Simulation summary

Within r2SCAN+rVV10 with HSE06 band edges, Cu3VSe4 (100) [P-43m] contacted by RuAl (100) [Pm-3m] (remark: this method failed a lab check: a barrier's change between two metals on one substrate) is found to have a φBn of 0.97 eV and a φBp of 0.73 eV.
BAs (110) [F-43m] deposited on SrO2 (001) [I4/mmm] was studied in r2SCAN+rVV10 with HSE06 band edges, where its band offset VBM(BAs) − VBM(SrO2) equals 0.73 eV and its band offset CBM(BAs) − CBM(SrO2) equals -2.22 eV.
Within r2SCAN+rVV10 with HSE06 band edges, AlInP2 (100) [P-4m2] [zincblende (110)] contacted by Ir2Si (100) [Pnma] (remark: this method failed a lab check: a barrier's change between two metals on one substrate) is found to have a φBn of 1.17 eV and a φBp of 1.02 eV.
the PtBi–AlN (0001) interface was studied in r²SCAN, where its interfacial energy equals 1.91 J/m².
amorphous SiO2/largely crystalline HfO2 with an oxide layer of Tl (dose 10.9×10¹⁴ cations/cm²) was studied in r2SCAN with HSE06's opening (remark: a learned potential made the glass; this method failed its lab check), where its theoretical slab bandgap equals 3.145 eV.
Within r²SCAN, the MoNi3–Si (110) interface is found to have an interfacial energy of -0.31 J/m².
In (101)/MoN (10−11) (δ-MoN type) was studied in r2SCAN+rVV10, where its interfacial work of separation equals 2.13 J/m², its work of adhesion (lesser of the work of separation and twice the metal surface energy) equals 1.03 J/m², its angle of contact equals 0 ° and its interfacial distance equals 2.15 Å.
Within r2SCAN+rVV10, Ti2GaC (0001) [P63/mmc] on Pt2Te3 (0001) [R-3m] is found to have an interfacial work of separation of 2.39 J/m², a minimum interfacial distance of 2.63 Å and a CPD of 0.14 eV.
Within r2SCAN+rVV10, La2O3 (0001) [P-3m1] on Ir (110) [Fm-3m] (remark: this method missed its lab check) is found to have a static relative permittivity of the film normal to the interface of 25.3.
the interface of β-In0.25Ga1.75O3 with β-In0.5Ga1.5O3, (001) orientation, at the in-plane lattice constant of β-In0.5Ga1.5O3 was studied in a dielectric-dependent hybrid+SOC, where its band offset CBM(β-In0.5Ga1.5O3) − CBM(β-In0.25Ga1.75O3) equals -0.068 eV, its theoretical Eg(β-In0.25Ga1.75O3) equals 4.500 eV and its theoretical Eg(β-In0.5Ga1.5O3) equals 4.404 eV.
Within r²SCAN, an a-SiO2/largely crystalline HfO2 stack with a dipole layer of 75% Dy/25% Lu oxide (remark: a learned potential made the glass) is found to have a ΔVt of -0.380 V, a Δt (thickness added to the stack) of 2.487 Å and a per-cation energy referenced to the corresponding crystalline oxide of -0.058 eV.
ZnAl2Se4 (100) [I-4] deposited on BaCu2O2 (001) [I41/amd] was studied in r2SCAN+rVV10 with HSE06 band edges, where its band offset VBM(ZnAl2Se4) − VBM(BaCu2O2) equals -2.34 eV and its band offset CBM(ZnAl2Se4) − CBM(BaCu2O2) equals -1.70 eV.
Within r2SCAN+rVV10 with dielectric-dependent hybrid r2SCAN band edges, CuAlSe2 (110) [I-42d] deposited on AlP (110) [F-43m] is found to have a band offset VBM(CuAlSe2) − VBM(AlP) of 0.40 eV.
Within r2SCAN+rVV10 with HSE06 band edges, Cu2CdSnTe4 (101) [I-42m] deposited on Si3N4 (10-10) [P31c] is found to have a band offset VBM(Cu2CdSnTe4) − VBM(Si3N4) of 2.49 eV and a band offset CBM(Cu2CdSnTe4) − CBM(Si3N4) of -3.14 eV.
Pm-3m ScPd3(111) on R-3c TeO3(0001) was studied in r2SCAN+rVV10 with HSE06 band edges (remark: this method failed a lab check: a barrier's change between two metals on one substrate), where its φBn equals 0.23 eV and its φBp equals 2.91 eV.
crystalline HfNbC2 on amorphous Al2O3 was studied in r²SCAN (remark: a learned potential made the glass; this method failed its lab check), where its effective workfunction Φ_eff equals 3.788 eV.
ML phosphorene contacted by PdTe2 was studied in r2SCAN+rVV10, where its work per unit area to rigidly separate the interface equals 0.340 J/m², its interlayer distance equals 3.336 Å, its work function Φ of the contact equals 4.801 eV and its VL shift on addition of the two-dimensional layer equals -0.020 eV.
the interface of ZnS0.125Se0.875 with Cd0.125Mg0.875S, (110) orientation, at the in-plane lattice constant of GaAs was studied in HSE06+SOC, where its band offset CBM(Cd0.125Mg0.875S) − CBM(ZnS0.125Se0.875) equals 0.383 eV, its band offset VBM(ZnS0.125Se0.875) − VBM(Cd0.125Mg0.875S) equals 1.337 eV, its theoretical Eg(ZnS0.125Se0.875) equals 2.336 eV and its theoretical Eg(Cd0.125Mg0.875S) equals 4.055 eV.
Within dielectric-dependent PBE0, an amorphous Sr0.9Ga0.1O1.05 gate dielectric on GaN (remark: a learned potential made the glass) is found to have a theoretical electronic band gap of the insulating layer of 4.529 eV.
crystalline IrMo on amorphous Al2O3 with 4.5 O/nm² between them was studied in r²SCAN (remark: a learned potential made the glass; this method failed its lab check), where its effective workfunction Φ_eff equals 5.359 eV.
Within r2SCAN+rVV10, Fe (110)/NiGe (011) (MnP type) is found to have an interfacial work of separation of 3.22 J/m², a work of adhesion (lesser of the work of separation and twice the metal surface energy) of 3.22 J/m², an angle of contact of 82 ° and an interfacial distance of 1.79 Å.
Within r²SCAN, largely disordered Au3Ir on amorphous HfO2 with 4.5 O/nm² between them (remark: a learned potential made the glass) is found to have a vacuum work function of the separated metal slab of 6.511 eV.
InGaAs2 (100) [P-4m2] [zincblende (110)] deposited on CuGaTe2 (110) [I-42d] was studied in r2SCAN+rVV10 with HSE06 band edges (remark: not checked against measurements), where its band offset VBM(InGaAs2) − VBM(CuGaTe2) equals -0.13 eV and its band offset CBM(InGaAs2) − CBM(CuGaTe2) equals -0.77 eV.
F-43m AlSb(110) on F-43m GaN(110) was studied in r2SCAN+rVV10 with HSE06 band edges, where its band offset VBM(AlSb) − VBM(GaN) equals 1.89 eV and its band offset CBM(AlSb) − CBM(GaN) equals 0.44 eV.